EtSH adsorbed on bare InAs(110), coverage 0.64 per nm², intact by r2SCAN+rVV10 -> closest bonding distance of adsorbate S to surface In 2.75 Å, largest S-H bond length change, adsorbed minus free molecule 0.010 Å